Calculated properties

## α-aluminum oxide (#167), substitutional carbon on the oxygen site, charge state -1, 1 unpaired electron
GGA-PBEsol results
on-site force constant of C (softest direction): 12.4 eV/Å²
on-site force constant of C (intermediate direction): 25.9 eV/Å²
on-site force constant of C (stiffest direction): 33.7 eV/Å²

## zincite (zinc(II) oxide), substitutional carbon on the zinc site, relaxed off-site C configuration, +2 charge state
HSE results
remark: rough, as an atom is too loosely held to be harmonic
on-site force constant of C (softest direction): 23.1 eV/Å²
on-site force constant of C (intermediate direction): 65.4 eV/Å²
on-site force constant of C (stiffest direction): 65.8 eV/Å²